DFT results

According to PBE, YScIn2N4 in No. 139 ([001]–[100] shear strain: +4.5%) has a mean nearest-neighbour (NN) spacing of 2.324 Å, a distance from scandium to the closest atom in its first coordination shell of 2.268 Å and a longest Sc–neighbour distance in the first coordination sphere of 2.364 Å.
At the PBEsol level, stannite copper cadmium tin selenide (+1% (001) biaxial strain, out-of-plane dimension fixed) shows a mean nearest-neighbour (NN) spacing of 2.464 Å, a distance from tin to the closest atom in its first coordination shell of 2.602 Å and a longest Sn–neighbour distance in the first coordination sphere of 2.602 Å.
According to PBE+D3(BJ), Mg2Sb2Te5 in P-3m1 (on the lattice of Cd2Sb2Te5) has a mean nearest-neighbour (NN) spacing of 2.970 Å and a Mg-site bond length averaged over the 6 nearest neighbours of 2.966 Å.
According to PBEsol, CdMnTe2 in No. 8 (uniaxially strained by +3% along [100], zero transverse strain) has a mean nearest-neighbour (NN) spacing of 2.724 Å, a distance from manganese to the closest atom in its first coordination shell of 2.690 Å and a longest Mn–neighbour distance in the first coordination sphere of 2.729 Å.
At the PBE level, RuTiSn in No. 186 (cell parameters taken from CuTiSn) shows a mean nearest-neighbour (NN) spacing of 2.643 Å and a Ru-site bond length averaged over the 11 nearest neighbours of 2.881 Å.
At the PBE level, NaMnAs in No. 129 ([110]–[001] shear strain: +6.75%) shows a mean nearest-neighbour (NN) spacing of 2.684 Å, a distance from sodium to the closest atom in its first coordination shell of 3.014 Å and a longest Na–neighbour distance in the first coordination sphere of 3.794 Å.
According to PBE, iron (Fe) in No. 139 ([110]–[001] shear strain: +3.38%) has a mean nearest-neighbour (NN) spacing of 2.430 Å, a distance from iron to the closest atom in its first coordination shell of 2.430 Å and a longest Fe–neighbour distance in the first coordination sphere of 2.567 Å.
According to r2SCAN, a sheet of germanium phosphide (GeP) (-1% in-plane biaxial strain) has a mean nearest-neighbour (NN) spacing of 2.330 Å, a vertical height h between the lowest and highest atoms of 4.932 Å, a distance from phosphorus to the closest atom in its first coordination shell of 2.326 Å and a longest P–neighbour distance in the first coordination sphere of 2.362 Å.
At the PBEsol level, Ru4Ir3 in P3m1 (+1.5% uniaxial strain along [11-20], other dimensions held) shows a mean nearest-neighbour (NN) spacing of 2.639 Å, a distance from iridium to the closest atom in its first coordination shell of 2.645 Å and a longest Ir–neighbour distance in the first coordination sphere of 2.748 Å.
According to rev-vdW-DF2, orthorhombic germanium selenide (-3% (100) biaxial strain, out-of-plane dimension fixed) has a mean nearest-neighbour (NN) spacing of 2.583 Å, a distance from germanium to the closest atom in its first coordination shell of 2.583 Å and a longest Ge–neighbour distance in the first coordination sphere of 2.591 Å.
According to PBE, HfSiO4 in R-3m (on the lattice of GeSiO4) has a mean nearest-neighbour (NN) spacing of 1.658 Å and a Hf-site bond length averaged over the 4 nearest neighbours of 1.803 Å.
According to PBEsol, HfNbO4 in No. 115 (cell parameters taken from HfTiO4) has a mean nearest-neighbour (NN) spacing of 2.033 Å and a Nb-site bond length averaged over the 4 nearest neighbours of 2.019 Å.
At the PBEsol level, AuYSe2 in P3m1 (on the lattice of AuBiSe2) shows a mean nearest-neighbour (NN) spacing of 2.658 Å and an Y-site bond length averaged over the 4 nearest neighbours of 2.718 Å.
According to PBEsol, K2BiCPO7 in No. 11 (uniaxially strained by +4.5% along [100], zero transverse strain) has a mean nearest-neighbour (NN) spacing of 1.709 Å, a distance from carbon to the closest atom in its first coordination shell of 1.250 Å and a longest C–neighbour distance in the first coordination sphere of 1.330 Å.
At the rev-vdW-DF2 level, WCr3O12 in No. 6 (+3.6% (001) biaxial strain, out-of-plane dimension fixed) shows a mean nearest-neighbour (NN) spacing of 1.697 Å, a distance from chromium to the closest atom in its first coordination shell of 1.576 Å and a longest Cr–neighbour distance in the first coordination sphere of 1.589 Å.
According to PBE, InAlPAs in No. 156 (cell parameters taken from InGaPAs) has a mean nearest-neighbour (NN) spacing of 2.496 Å and an Al-site bond length averaged over the 4 nearest neighbours of 2.482 Å.
At the PBEsol level, ordered GaP0.5Sb0.5 in No. 115 (+3% (001) biaxial strain, out-of-plane dimension fixed) shows a mean nearest-neighbour (NN) spacing of 2.512 Å, a distance from gallium to the closest atom in its first coordination shell of 2.470 Å and a longest Ga–neighbour distance in the first coordination sphere of 2.638 Å.
According to PBE, a sheet of indium monotelluride (InTe) (cell parameters taken from InSe) has a mean nearest-neighbour (NN) spacing of 2.801 Å, a vertical height h between the lowest and highest atoms of 5.875 Å and a Te-site bond length averaged over the 3 nearest neighbours of 2.810 Å.
At the PBE level, InAl4P3As2 in No. 160 (+2.4% (0001) biaxial strain, out-of-plane dimension fixed) shows a mean nearest-neighbour (NN) spacing of 2.444 Å, a distance from arsenic to the closest atom in its first coordination shell of 2.499 Å and a longest As–neighbour distance in the first coordination sphere of 2.688 Å.
According to PBE, NiAg2O4 in No. 88 (cell parameters taken from NiCu2O4) has a mean nearest-neighbour (NN) spacing of 1.865 Å and an Ag-site bond length averaged over the 4 nearest neighbours of 2.004 Å.
At the PBEsol level, lanthanum hexaboride (LaB6) in No. 221 (cell parameters taken from YB6) shows a mean nearest-neighbour (NN) spacing of 1.819 Å and a La-site bond length averaged over the 24 nearest neighbours of 2.994 Å.
According to PBEsol, Ni2Pt in No. 71 (cell parameters taken from Ru2Pt) has a mean nearest-neighbour (NN) spacing of 2.682 Å and a Ni-site bond length averaged over the 12 nearest neighbours of 2.696 Å.
According to PBE+D3(BJ), WMo3Te8 in Pm (+2% uniaxial strain along [010], other dimensions held) has a mean nearest-neighbour (NN) spacing of 2.740 Å, a distance from molybdenum to the closest atom in its first coordination shell of 2.701 Å and a longest Mo–neighbour distance in the first coordination sphere of 2.892 Å.
At the PBE level, SiSe2 in I-42d (on the lattice of SiS2) shows a mean nearest-neighbour (NN) spacing of 2.279 Å and a Se-site bond length averaged over the 2 nearest neighbours of 2.279 Å.